Crystal; Symmetry; Case; Theory; Maximum distance from Cu to its first-shell neighbors [Å]; Mean lateral strain ε_lat [%]
Y3Cu4Ge4; #71; uniaxial strain ε = +1.5% along [001]; r²SCAN; 2.621; -0.284